Computed values

Task: estimate the Meep, on r2SCAN+rVV10 with the gap of HSE06 result for InAlO2 (space group Ima2).
Answer: WGP ER (λ = 365 nm) 16.9 dB and TM transmittance of the wire-grid polarizer at 365 nm 69 %

Q: What does Meep, on r2SCAN give for rhombohedral TaAs6O12 (space group R-3, rhombohedral)?
A: The WGP ER (λ = 365 nm) is 0.4 dB and the TM transmittance of the wire-grid polarizer at 365 nm is 95 %.